Within RPBE ΔSCF on r²SCAN+rVV10 geometries, a surface Ta atom (bonded to H and 10 Ta, and to C of the adsorbate; 0.1 Å above the adsorbate-free surface's top heavy atom; one of 3 alike) beside reacted InMe3 (split into CH3In (on Ta) and 2 × CH3 (on Ta)) on clean Ta(110) (adsorbate coverage of 0.81 per nm²) (remark: its lab check passed, but had no case like this; other products may be lower) is found to have a core-level Ta 4f7/2 binding energy (from the Fermi level, calibrated to one measured line) of 22.01 eV and a core-level Ta 4f7/2 binding-energy shift (relative to the substrate's own line) of 0.45 eV.